| compound | case | theory | smallest bonded Ru–Ru distance [Å] | upper end of the Ru–Ru bond-length range [Å] | surface–adsorbate Ru–O bond length [Å] |
|---|---|---|---|---|---|
| Ru(0001)-p(2×2)-O (θ = 1/4, hcp sites) | surface Ru atom (bonded to 9 Ru, and to O of the adsorbate; 1.2 Å below the adsorbate-free surface's top heavy atom) beside intact adsorbed BuPO3H2, adsorbate coverage of 0.57 per nm² | r²SCAN+rVV10 | 2.56 | 2.72 | 2.08 |